At the a collision-limit estimate on ωB97M-V//PBE0-D3(BJ) level, the gas-phase reaction InBr3(OMe2) → InBr3 + Me2O (remark: not checked against measurements) shows an upper limit of log10 k∞ (k∞ in s⁻¹) at 200 °C of 7.5, an upper limit of log10 k∞ (k∞ in s⁻¹) at 300 °C of 9.3 and an upper limit of log10 k∞ (k∞ in s⁻¹) at 400 °C of 10.6. According to DFT (r2SCAN), brittle cleavage along a (111) sheet of Ru solutes occupying Pt lattice sites in Pt (platinum) (Fm-3m) (1 Ru per 4 primitive in-plane unit cells (planar density 3.72 × 10¹⁴ cm⁻²), electrically neutral cell, fracture plane between layers 2.27 Å apart, Ru inside the crystal before fracture) (remark: a lower, probably false magnetic state was set aside) has a q_Bader(Ru) of 0.49 e, a minimum Ru-Pt distance of 2.737 angstrom and a sheet-normal dilatation of -0.05 angstrom. At the r2SCAN on r2SCAN+rVV10 geometries level, a surface O atom (bonded to H and Ga, and to Si of the adsorbate; donating an H bond to O; 0.3 Å above the adsorbate-free surface's top heavy atom) beside intact adsorbed SiMe3Cl on amorphous InGaZnO4 with 6.9 OH per nm² (coverage 0.86 per nm²) (remark: one small patch, and a learned potential made the glass; the surface is metastable, as it has a lower form; partly dissociated, with a bond stretched by over 18%; at best metastable, as a reacted form is lower) shows an initial-state Bader charge of O (no core hole) of -1.44 e and a QTAIM charge of O in the presence of the core hole, including the hole's charge of -0.90 e. According to PBEsol on r2SCAN+rVV10 geometries, a short-circuited W(110)/Hf₀.₅Zr₀.₅O₂(001)/W(110) capacitor with a polar Pca2_1 film (8 cation layers thick, ordered alloy, bcc W strained to match the film, abrupt interfaces, single domain, polarization relative to cubic fluorite, 1/2 extra H per outermost cation at the top interface, P pointing toward that interface) (remark: not checked against measurements) has a change in electron barrier height at the top interface relative to the stoichiometric interface of -0.11 eV. According to r2SCAN on r2SCAN+rVV10 geometries, reacted XeF2 (split into Xe (with no bond to the surface), F (on Si) and CH3F (with CH3 from the slab, with no bond to the surface)) on α-cristobalite SiO₂(101) with OSiMe3 and OH coverages of 2.4 and 2.4 nm⁻² (adsorption density 0.61 nm⁻²) (remark: one of several forms of this termination; other products may be lower) has a change in the vacuum energy level from the adsorbate-free to the adsorbate-covered surface of 0.03 eV. At the binary-encounter-Bethe (BEB) theory on Hartree-Fock orbitals with an ωB97M-V threshold level, gaseous IrF2Cl (name: chlorodifluoroiridium) (remark: not checked against measurements; Hartree-Fock's electronic state may differ from DFT's) shows an electron-impact ionization rate constant (Maxwellian EEDF, Te = 2 eV) of 8.8e-17 m³/s, an electron-impact ionization rate constant (Maxwellian EEDF, Te = 3 eV) of 9.5e-16 m³/s, an electron-impact ionization rate constant (Maxwellian EEDF, Te = 5 eV) of 7.9e-15 m³/s and an electron-impact ionization rate constant (Maxwellian EEDF, Te = 10 eV) of 5e-14 m³/s. At the hybrid DFT (HSE06) level, nitrogen substituting for oxygen in amorphous In₂O₃ (at an O position whose bonds to In were 2.15, 2.17, 2.20 and 2.33 Å long before the defect was created) (remark: a learned potential made the glass; not checked against measurements, and a related check on crystals missed; one site in one model) shows an energy change on filling the oxygen vacancy from ½N₂ (charge 0 before and -1 after, Fermi level at the conduction band edge, negative if favourable) of 0.92 eV and an energy change on filling the oxygen vacancy from ½N₂ (charge +2 before and -1 after, Fermi level at the conduction band edge, negative if favourable) of 1.43 eV. At the PBE0-D3(BJ)/SMD//B3LYP-D4 level, aqueous-phase Si–C scission by OH⁻ in the Si(OH)₃-CH₂SiH₃ cluster model of SiC or SiCO (no further explicit waters, etchant at 1 mol/L, associative path) (remark: this method missed its lab check; with so few waters the separated reactants lie too high, so the etchant seems too reactive) shows a Gibbs energy change ΔG for forming the prereaction complex from the separated reactants at 25 °C of -50.5 kJ/mol, a G_rel of the 1st TS (forming Si–O bond, 25 °C, zero at separated reactants) of 12.7 kJ/mol, a free energy of the adduct intermediate relative to the isolated reactants at 25 °C of -15.3 kJ/mol, a ΔG(isolated reactants → transition state 2) for Si–C cleavage accompanied by H transfer at 25 °C of 35.4 kJ/mol and a Gibbs energy ΔG of the post-reactive complex relative to the reactants at infinite separation (25 °C) of -112.9 kJ/mol.